ωB97M-V//ωB97X-D3(BJ) run on gaseous GeF4(SMe2), name: (dimethyl sulfide)tetrafluorogermanium finished: Ge-centred 4s character of the orbital holding the additional electron in the fragmented anion = 38 %, F-centred 2p character of the orbital holding the additional electron in the fragmented anion = 35 %, Ge-centred 4p character of the orbital holding the additional electron in the fragmented anion = 20 %, proportion of the fragmented anion's extra-electron orbital not accounted for by shells occupied in the isolated atoms = 5 %, rms radius of the added electron's orbital after fragmentation of the anion = 1.7 Å